{"compound": "CdGaSbSe", "space_group": "R3m", "system": "Si on Ga's site", "method": "HSE", "donor level (0/+) above E_v [eV]": 0.97, "donor level (0/+) below E_c [eV]": 0.00}
{"compound": "Dy3AgGeS7", "space_group": "P6_3, #173", "system": "nitrogen-on-sulfur substitution, site 6c at 0.1 0.58 0.65, in the growth that favours it most", "method": "r2SCAN with HSE06 band edges", "remark": "further charges may be stable", "formation energy at the VBM for charge state +3 [eV]": 1.98, "formation energy at the VBM for charge state +2 [eV]": 2.63, "formation energy at the VBM for charge state +1 [eV]": 3.26, "formation energy at the VBM for charge state -1 [eV]": 3.58}
{"compound": "Sr3Se2S", "space_group": "P-3m1, #164", "system": "(10-10)-oriented surface, terminated by Sr (out of SrSe), with Se (out of SrSe) and SrS beneath, from the bulk band edges", "method": "r2SCAN+rVV10", "CBM depth below vacuum [eV]": 0.3}
{"compound": "epsilon1-Cu3Ge", "space_group": "Pmmn", "system": "(010) surface, ending in half a plane of Cu over CuGe", "method": "r²SCAN", "vertical relaxation of surface copper (negative towards the centre of the slab) [Å]": -0.28}
{"compound": "3R-molybdenum sulfide selenide", "space_group": "R3m, #160", "system": "niobium-on-molybdenum substitution", "method": "DD-RSH-CAM", "acceptor level (-/0) above E_v [eV]": 0.08, "acceptor level (-/0) below E_c [eV]": 1.27}
{"compound": "BaCaV2O7", "space_group": "Pnma, #62", "system": "(100)-oriented surface, O-terminated, with Ba beneath", "method": "r²SCAN", "vertical relaxation of surface oxygen (negative towards the centre of the slab) [Å]": 0.06}
{"compound": "NH4NaSO4·2H2O", "space_group": "P212121", "system": "(101) surface, ending in H (out of H5NaO2) over H (out of HO), N, H, H2O, O (out of HO), H4NaO2 (out of H5NaO2) and O", "method": "r2SCAN+rVV10", "filled surface-state level above E_v [eV]": 0.21, "energy separation of unfilled surface states below the conduction-band bottom [eV]": 0.13, "mean in-plane tensile surface stress [N/m]": 0.2}
{"compound": "sinoite (disilicon dinitride oxide)", "system": "lanthanum-on-silicon substitution, in the growth that favours it most", "method": "r2SCAN with HSE06 band edges", "remark": "further charges may be stable", "formation energy (E_F = E_g/2) [eV]": 5.05}